At the r²SCAN+rVV10 level, the reaction N-H* + N-Ti(OiPr)3* → (N)2Ti(OiPr)2* + iPrOH (later ligand exchange; following N-H* + Ti(OiPr)4 → N-Ti(OiPr)3* + iPrOH; the grafted Ti is bonded to one NH of the surface) on (0001)-oriented beta-Si3N4 with surface concentrations of 6.0 NH2/nm2 and 6.0 NH/nm2 (lateral cell size 1.50 nm²) shows a zero-point correction to the activation barrier of -0.02 eV.

At the scalar-relativistic CCSD(T) level, a neutral Tc atom interacting with a neutral Cd atom in vacuum (lowest state found, head-on (180° c.m. scattering), c.m. energies) (remark: not checked against measurements) shows a distance of closest approach (at 1000 eV) of 0.699 Å and a distance of closest approach (at 3000 eV) of 0.4986 Å.

According to HSE06, Li on the Mg site complexed with Ti on the Mg site in periclase (MgO) (minimum-energy configuration at every charge state) (remark: the supercell may bias an open shell's anisotropy; not checked against measurements) has a transition level above the valence band top at a hydrostatic volume change of -1.5% (0/-1) of 5.454 eV, a transition level above the valence band top at a hydrostatic volume change of +1.5% (0/-1) of 5.353 eV, a transition level above the valence band top at -2% biaxial strain in the (001) plane in the most favourable orientation (0/-1) of 5.434 eV, a transition level above the valence band top at +2% biaxial strain in the (001) plane in the most favourable orientation (0/-1) of 5.311 eV, a transition level above the valence band top at -1% strain under uniaxial stress along [110] in the most favourable orientation (0/-1) of 5.387 eV and a transition level above the valence band top at +1% strain under uniaxial stress along [110] in the most favourable orientation (0/-1) of 5.340 eV.

At the r²SCAN+rVV10 level, the band of the rock of CH3 bonded to N (mixed with the antisymmetric deformation of CH3 bonded to N; the highest in wavenumber of 3 such; 3 modes per cell) at the reacting site after the step B-O-H* + Hf(NMe2)4 → B-O-Hf(NMe2)3* + HNMe2 (earlier: BCl3 binds at O-H and loses Cl as HCl, then H2O replaces the grafted group's Cl with OH, releasing HCl (twice)) on SiO2(101) (α-cristobalite, 4.9 single silanols/nm²) (A_cell = 1.6 nm²) (remark: such values missed their lab check in r2SCAN+rVV10; the product may have lower forms) shows a harmonic wavenumber of the band's lowest mode of 1273 cm-1 and a harmonic wavenumber of the band's highest mode of 1279 cm-1.